LuIn3GaN5 in R3m | DFT-r2SCAN | lowest optical phonon frequency at Γ (imaginary shown as negative) 46.06 cm⁻¹ | direction-averaged lattice contribution to the thermal conductivity at 300 K 38.20 W/(m·K) | lattice thermal conductivity perpendicular to the c axis at 300 K 45.26 W/(m·K) | isotropic average of the lattice thermal conductivity tensor at 300 K in the absence of isotopic disorder 38.68 W/(m·K)
ordered Na0.6Li0.4I in Imm2 | DFT-r2SCAN | lowest optical phonon frequency at Γ (imaginary shown as negative) 19.36 cm⁻¹ | ⟨ε∞⟩ 3.089 | long-wavelength index of refraction (isotropic average) 1.758
NiNbTa in Ima2 | SevenNet-0 (machine-learned potential) | lowest optical phonon frequency at Γ (imaginary shown as negative) 82.33 cm⁻¹
InTlCl3 in R3, +1.5% biaxial strain in the (0001) plane, other dimensions held | DFT-PBEsol | lowest optical phonon frequency at Γ (imaginary shown as negative) 31.59 cm⁻¹ | ⟨ε∞⟩ 4.091 | long-wavelength index of refraction (isotropic average) 2.023
Li2BaSrAs2 in P-3m1 | N12 | lowest optical phonon frequency at Γ (imaginary shown as negative) 68.53 cm⁻¹
InHg2AgSe4 in I-42m | PET-MAD-S 1.6 (machine-learned potential) | lowest optical phonon frequency at Γ (imaginary shown as negative) 10.83 cm⁻¹
GaMn in P213 | DFT-HSE06 (remark: doubtful) | lowest optical phonon frequency at Γ (imaginary shown as negative) 20.96 cm⁻¹
Mo5V3 in P4/mmm, -0.5% biaxial strain in the (001) plane | DFT-r2SCAN | lowest optical phonon frequency at Γ (imaginary shown as negative) 69.16 cm⁻¹
LaRbK2I6 in R3 | DFT-PBEsol | lowest optical phonon frequency at Γ (imaginary shown as negative) 22.21 cm⁻¹
KCsSbF6 in P3m1 | SevenNet-0 (machine-learned potential) | lowest optical phonon frequency at Γ (imaginary shown as negative) -26.56 cm⁻¹
ordered GaP0.75Sb0.25 in P3m1 | GFN1-xTB (tight binding) | lowest optical phonon frequency at Γ (imaginary shown as negative) 31.70 cm⁻¹
Lu2SrO4 in Cmcm | DFT-r2SCAN | lowest optical phonon frequency at Γ (imaginary shown as negative) 45.46 cm⁻¹ | direction-averaged lattice contribution to the thermal conductivity at 300 K 8.996 W/(m·K) | isotropic average of the lattice thermal conductivity tensor at 300 K in the absence of isotopic disorder 9.016 W/(m·K)
Ca3AlN3 in P4/mmm, +2% uniaxial strain along [001], other dimensions held | DFT-PBEsol | lowest optical phonon frequency at Γ (imaginary shown as negative) 116.3 cm⁻¹
Pd3AgCu2 in P4/mmm | DFT-PBEsol | lowest optical phonon frequency at Γ (imaginary shown as negative) 96.27 cm⁻¹ | basal-plane ρe-ph at 300 K 4.179 uOhm cm | phonon contribution to the c-axis resistivity at 300 K 6.191 uOhm cm | e-ph coupling constant 0.126 | electronic mean free path ℓ at 300 K 32.59 nm
Ga2BaTe4 in Cccm | PET-OMat-S (machine-learned potential) | lowest optical phonon frequency at Γ (imaginary shown as negative) 27.89 cm⁻¹
Sn4PbSeTe4 in I4/mmm | DFT-PBEsol | lowest optical phonon frequency at Γ (imaginary shown as negative) 14.19 cm⁻¹
CGe2Si5 in P3m1 | GFN1-xTB (tight binding) | lowest optical phonon frequency at Γ (imaginary shown as negative) 55.85 cm⁻¹
MgBaPH in P63mc | DFT-PBEsol | lowest optical phonon frequency at Γ (imaginary shown as negative) 68.73 cm⁻¹ | ⟨ε∞⟩ 7.106 | long-wavelength index of refraction (isotropic average) 2.666
Y6AlGaSe4 in C2/m | DFT-PBEsol | lowest optical phonon frequency at Γ (imaginary shown as negative) 82.30 cm⁻¹
RbAcS2 in P63/mmc | DFT-HSE06 | lowest optical phonon frequency at Γ (imaginary shown as negative) 27.70 cm⁻¹
ErCsS2 in R-3m, +2.4% biaxial strain in the (0001) plane, other dimensions held | DFT-PBEsol | lowest optical phonon frequency at Γ (imaginary shown as negative) 52.19 cm⁻¹
Ga6Ca4O13 in I-43m, on the lattice of Ca4Al6O13 | DFT-r2SCAN | lowest optical phonon frequency at Γ (imaginary shown as negative) -69.81 cm⁻¹
Ag3AuLa2 in Pmm2 | DFT-PBEsol | lowest optical phonon frequency at Γ (imaginary shown as negative) 54.13 cm⁻¹
CuSrSeF in P4/nmm, +2% uniaxial strain along [110] | PET-OMAD-S (machine-learned potential) | lowest optical phonon frequency at Γ (imaginary shown as negative) 42.85 cm⁻¹
B19 AuTi in Pmma, -3% biaxial strain in the (100) plane, other dimensions held | EAM (force field) | lowest optical phonon frequency at Γ (imaginary shown as negative) 57.68 cm⁻¹
H4GeNCl3 in R3, at 2 GPa | DFT (LDA) | lowest optical phonon frequency at Γ (imaginary shown as negative) 61.33 cm⁻¹
Ga2Y3ScN6 in P3m1, on the lattice of ScIn3Ga2N6 | DFT-PBEsol | lowest optical phonon frequency at Γ (imaginary shown as negative) 27.74 cm⁻¹
Co2Mo in Immm, +3% biaxial strain in the (001) plane | PET-OMat-S (machine-learned potential) | lowest optical phonon frequency at Γ (imaginary shown as negative) 110.5 cm⁻¹
AuTi2C MAX phase | DFT-PBEsol | lowest optical phonon frequency at Γ (imaginary shown as negative) 49.02 cm⁻¹ | basal-plane ρe-ph at 300 K 47.64 uOhm cm | phonon contribution to the c-axis resistivity at 300 K 47.12 uOhm cm | e-ph coupling constant 0.610 | electronic mean free path ℓ at 300 K 3.115 nm
Mg3ZnO4 in I-42m | DFT-PBEsol | lowest optical phonon frequency at Γ (imaginary shown as negative) 186.6 cm⁻¹ | direction-averaged lattice contribution to the thermal conductivity at 300 K 32.96 W/(m·K) | lattice thermal conductivity perpendicular to the c axis at 300 K 34.21 W/(m·K) | c-axis lattice thermal conductivity at 300 K 30.45 W/(m·K) | isotropic average of the lattice thermal conductivity tensor at 300 K in the absence of isotopic disorder 35.26 W/(m·K)
Cs3Au2I in Immm, -2% uniaxial strain along [001] | PET-OMat-S (machine-learned potential) | lowest optical phonon frequency at Γ (imaginary shown as negative) 25.89 cm⁻¹
Zn2Mg4S4TeSe in Cm | DFT-r2SCAN | lowest optical phonon frequency at Γ (imaginary shown as negative) 63.25 cm⁻¹